DFT results

At the PBEsol level, trigonal Nb2MoRu9 [P-3m1] shows a bulk modulus of 305 GPa.
According to vdW-DF-C09, MgCdInBi [Pmmm] has a volume of 25.2 Å³ per atom.
According to PBEsol, tetragonal HfAg2Au [I4/mmm] has an energy of formation of -0.17 eV per atom.
At the HSE06 level, monoclinic SrRu2S4O2 [C2] shows a theoretical band gap of 0.00 eV.
According to r2SCAN+rVV10, Ti4Se7S [Cm] has a mean distance from the Ti site to its 6 nearest neighbours of 2.533 Å.
According to SCAN, Zr4GaN3 [Pm-3m] has a density of states within about 0.2 eV of the Fermi level of 0.355 states/eV per atom.
At the LDA level, tetragonal ScPt2Sn [P4/mmm] shows a density of states within about 0.2 eV of the Fermi level of 0.488 states/eV per atom and a mean Fermi velocity of 5.391 10⁵ m/s.
According to r²SCAN, tetragonal ZrPtO4 [I41md] has a mean electron mass of 1.17 electron masses.
At the optB88-vdW level, β-Mg2P2O7 [C2/m] shows an energy of formation of -2.67 eV per atom.
According to PBEsol+DMFT, cubic MgSrRh4 [F-43m] has a largest lasting moment of a d shell in the paramagnet of 0.150 μB, a largest instantaneous moment of a d shell of 1.183 μB and a mass enhancement of the quasiparticles of 1.269.
At the GLLB-SC level, orthorhombic InAl2N3 [Imm2] shows a theoretical band gap of 3.14 eV.
At the r²SCAN level, orthorhombic Nb6WAl [Cmmm] shows a volume of 17.4 Å³ per atom.